Within PBE+U, HfTiO4 in Cmmm is found to have a mean atomic volume of 11.8 Å³ per atom.
Within PET-MAD-S 1.6 (machine-learned potential), Sn2HfBa3O9 in P4/mmm is found to have a mean atomic volume of 14.3 Å³ per atom.